DFT results

## 4H-carborundum, Pd replacing Si, 4H polytype, charge -2, spin 1, on the hexagonal site of Si, about C3v symmetry, nucleus: Si with 4 C at 1.83 to 1.90 Å, 3.07 Å from the atom with the most spin, mean of 6 alike
r2SCAN on HSE06 geometries results
remark: the ground state is unsure; the isotropic part lacks core polarization
isotropic ²⁹Si hyperfine coupling a: 1.59 MHz
axial ²⁹Si hyperfine coupling b (A∥ = a + 2b): -0.24 MHz